Calculated properties

[DFT-r2SCAN] ScAl (Pm-3m, cubic), O at an interstitial site, lowest-energy site, O coordinated by 2 Al and 4 Sc, O from H2O with H2 as by-product (remark: not checked against measurements): solution energy (without zero-point energy) = -2.44 eV, solution energy (with zero-point energy) = -2.67 eV
[r2SCAN+rVV10 on r2SCAN geometries] interstitial Cu in amorphous La2Hf2O7, in charge state -1, EF = (E_VBM + E_CBM)/2, averaged over the most favourable site per cell (remark: not checked against measurements; a learned potential made the glass): solution energy (against bulk Cu) = 2.77 eV, solution energy (against a free Cu atom) = -1.36 eV